cubic Si(110) grown on foordite SnNb2O6(100); r²SCAN+rVV10; W_sep 0.747 J m-2; d_min (film–substrate) 2.70 Å; interface dipole barrier 0.141 eV
4H-zinc monosulfide; r2SCAN; shear modulus μ 36 GPa; E 93 GPa; vs observed: ZnS (F-43m): Young's modulus = 73.8 GPa (multispectral grade, hot isostatically pressed); ZnS (β, F-43m): shear modulus = 31.8 GPa (polycrystal)
cubic TaN(100) grown on half-Heusler TaRuSb(100); r²SCAN+rVV10 (remark: this method failed a lab check: work of separation); W_sep 2.49 J m-2
orthorhombic LaRh(001) grown on monoclinic LaTaO4(100); r²SCAN+rVV10; d_min (film–substrate) 2.37 Å; interface dipole barrier 0.390 eV
cadmium diarsenide (CdAs2) in I4122, no. 98; HSE06 with spin-orbit coupling where it matters, at 300 K; m*_DOS,h (HSE06) 0.51 mₑ
Pnnm NiSb2(110) on P21/c Ca3WO6(10-1); r²SCAN+rVV10 with HSE06 band edges (remark: this method failed a lab check: a barrier's change between two metals on one substrate); electron injection barrier 1.87 eV; hole injection barrier 2.75 eV
cubic CsBr(110) grown on rhombohedral CsICl2(01-12); r²SCAN+rVV10 with HSE06 band edges; valence band offset (CsBr relative to CsICl2) 0.273 eV; conduction band offset (CsBr relative to CsICl2) 2.63 eV
Y3Pa4C10 in C2/m, no. 12; r2SCAN; magnetic moment per atom 0.0 Bohr magnetons per atom
hexagonal Zr3Al3C5(0001) grown on cubic BaSnO3(100), coincidence cell 2; r²SCAN+rVV10; d_min (film–substrate) 1.81 Å; interface dipole barrier -0.209 eV
Er3Si5/Ge(111) Schottky contact; r²SCAN with HSE06 band edges (remark: 4f levels left out); electron injection barrier 0.247 eV; hole injection barrier 0.406 eV
LaOs/a-SiO2 gate stack; r²SCAN with HSE06 band edges (remark: a learned potential made the glass; doubtful); hole injection barrier 6.10 eV
rhombohedral Ti8C5(01-12) grown on tetragonal AlInAs2(100) [zincblende (110)]; r²SCAN+rVV10; d_min (film–substrate) 2.03 Å; interface dipole barrier -0.609 eV
tetragonal WSi2(101) contact on tetragonal ZnGeP2(110); r²SCAN+rVV10 with HSE06 band edges (remark: this method failed a lab check: a barrier's change between two metals on one substrate); electron injection barrier 0.953 eV; hole injection barrier 0.915 eV
TiO2(112) (I41/amd) grown on cubic Si(100); r²SCAN+rVV10 with HSE06 band edges; valence band offset (TiO2 relative to Si) -3.38 eV; conduction band offset (TiO2 relative to Si) -0.901 eV; vs observed: the interface of Si with TiO2 (amorphous): conduction band offset = 0.1 eV (TiO2's edge is the higher, film); the interface of Si with TiO2 (anatase): valence band offset = 1 eV (Si's edge is the higher, film, amorphous interfacial layer present, temperature-dependent leakage current)
cubic SrF2(111) grown on rhombohedral Sb2Te2Se(0001); r²SCAN+rVV10; W_sep 0.251 J m-2; d_min (film–substrate) 3.65 Å; interface dipole barrier 0.128 eV
cubic CaSe(100) grown on cubic GaAs(100), coincidence cell 2; r²SCAN+rVV10; W_sep 0.754 J m-2; d_min (film–substrate) 2.75 Å; interface dipole barrier -1.15 eV
cubic VH2(111) contact on cubic SrO(100); r²SCAN+rVV10 with HSE06 band edges (remark: this method failed a lab check: a barrier's change between two metals on one substrate); electron injection barrier 1.62 eV; hole injection barrier 3.15 eV
orthorhombic Nb2B3(010) contact on tetragonal Ba2SnO4(001); r²SCAN+rVV10 with HSE06 band edges (remark: this method failed a lab check: a barrier's change between two metals on one substrate); electron injection barrier 0.244 eV; hole injection barrier 4.18 eV
BaPt/a-HfSiO4 gate stack; r²SCAN with HSE06 band edges (remark: a learned potential made the glass; doubtful); hole injection barrier 4.99 eV
hexagonal Pt2B(0001) contact on cubic Si(111), coincidence cell 2; r²SCAN+rVV10 with HSE06 band edges (remark: this method failed a lab check: a barrier's change between two metals on one substrate); electron injection barrier 0.940 eV; hole injection barrier 0.176 eV
Ti3WB4 in Pmmm, no. 47; r2SCAN; volume per atom 10 Å³ per atom
orthorhombic Cr3C2(001) contact on trigonal MgO2H2(0001); r²SCAN+rVV10 with HSE06 band edges (remark: this method failed a lab check: a barrier's change between two metals on one substrate); electron injection barrier 3.01 eV; hole injection barrier 3.54 eV
K0.5Na0.5Ta0.5Sb0.5O3/AgTaO3 heterojunction, (001) orientation, at the in-plane lattice constant of KNb0.5Sb0.5O3; a dielectric-dependent hybrid with spin–orbit coupling; valence band offset (K0.5Na0.5Ta0.5Sb0.5O3 relative to AgTaO3) -0.980 eV; calculated bandgap of K0.5Na0.5Ta0.5Sb0.5O3 5.19 eV; calculated bandgap of AgTaO3 3.24 eV
cubic K2SnCl6(111) grown on orthorhombic Rb2PtS2(011); r²SCAN+rVV10; W_sep 0.397 J m-2; d_min (film–substrate) 3.18 Å; interface dipole barrier 1.71 eV
orthorhombic TlAgTe(001) grown on tetragonal Sr4As2O(101); r²SCAN+rVV10; W_sep 1.16 J m-2; d_min (film–substrate) 2.47 Å; interface dipole barrier 1.50 eV
hexagonal NbN(10-10) grown on cubic SrO(100); r²SCAN+rVV10; d_min (film–substrate) 2.85 Å; interface dipole barrier 1.63 eV
hexagonal MoSe2(0001) grown on tetragonal Ga2AsP(001) [zincblende (100)]; r²SCAN+rVV10 with HSE06 band edges; valence band offset (MoSe2 relative to Ga2AsP) -0.627 eV; conduction band offset (MoSe2 relative to Ga2AsP) -0.986 eV
orthorhombic MoP2(010) grown on hexagonal AlN(11-20), coincidence cell 2; r²SCAN+rVV10 (remark: this method failed a lab check: work of separation); W_sep 1.23 J m-2
α2-Ti3Al(0001) contact on hexagonal BN(0001); r²SCAN+rVV10 with HSE06 band edges (remark: this method failed a lab check: a barrier's change between two metals on one substrate); electron injection barrier 2.21 eV; hole injection barrier 3.31 eV
Na2Bi2ZrTi3O12 in P4, no. 75; r2SCAN; ΔHf -2.6 eV per atom
In0.75Al0.1875Ga0.0625As/AlAs1−xSbx (x = 0.9375) heterojunction, (001) orientation, at the in-plane lattice constant of In0.875Al0.125As; HSE06 with spin–orbit coupling; conduction band offset (AlAs0.0625Sb0.9375 relative to In0.75Al0.1875Ga0.0625As) 1.06 eV; valence band offset (In0.75Al0.1875Ga0.0625As relative to AlAs0.0625Sb0.9375) -0.327 eV; calculated bandgap of In0.75Al0.1875Ga0.0625As 0.651 eV; calculated bandgap of AlAs0.0625Sb0.9375 1.38 eV
cubic TiN(100) grown on orthorhombic SrSnO3(101), coincidence cell 2; r²SCAN+rVV10 (remark: this method failed a lab check: work of separation); W_sep 2.44 J m-2